Simulation summary

* BCl (space group P42/nmc), at 2 GPa: DD-RSH-CAM calculated minimum direct band gap 5.643 eV
* Be2Cd4SeTe5 (space group P3m1): HSE calculated minimum direct band gap 1.491 eV
* ZrOHI (space group R-3m), on the lattice of ThOHI: TASK calculated minimum direct band gap 3.142 eV
* Ga2GeS (space group I-42d): PBEsol+D3(BJ) calculated minimum direct band gap 0.729 eV
* spinel CdIn2O4: HSE calculated minimum direct band gap 2.608 eV
* Mg2SnO4 (space group Pbam), on the lattice of Cd2SnO4: HSE calculated minimum direct band gap 3.702 eV
* Ca2AgO6I (space group R3), +4.5% uniaxial strain along [1-100], other dimensions held: DD-r2SCANH calculated minimum direct band gap 4.216 eV
* KAgSe (space group P63/mmc): HSE calculated minimum direct band gap 1.035 eV
* SrCu2O2 (space group I41/amd), -1% uniaxial strain along [001]: B1WC calculated minimum direct band gap 3.128 eV [observed: unstrained SrCu2O2 (tetragonal, I41/amd): band gap = 3.3 eV (direct)]
* TiSiC2 (space group P3m1), -3% uniaxial strain along [0001], other dimensions held: r²SCAN calculated minimum direct band gap 1.228 eV
* Cd3Zn2Se4Te (space group Cm), at 2 GPa: HISS calculated minimum direct band gap 2.012 eV
* YCuSSe (space group Cmm2): DD-r2SCANH calculated minimum direct band gap 2.102 eV
* Cu2ZrCl6 (space group R3): HSE06+D3(BJ) calculated minimum direct band gap 3.305 eV, directional harmonic mean hole mass ⟨1/mh*⟩⁻¹ 1.731 mₑ
* ordered Ga0.5Al0.5As (space group P3m1), +0.5% biaxial strain in the (0001) plane: DD-RSH-CAM calculated minimum direct band gap 1.536 eV
* YScO3 (space group Imma): HSE calculated minimum direct band gap 5.231 eV
* CuInGeS4 (space group I-4), +3% biaxial strain in the (100) plane: GGA-PBEsol calculated minimum direct band gap 0.962 eV